First-principles data

[HSE06] Ti on Al's site near the interface of amorphous Al2O3 on amorphous InGaZnO4, 0.5 Å into the amorphous Al2O3 from interface 2, at a site bonded to 4 O (remark: one site in one model; this method missed its lab check): isotropic HFCC (47Ti) of the atom with the largest spin population, charge state 0 = 32.6 MHz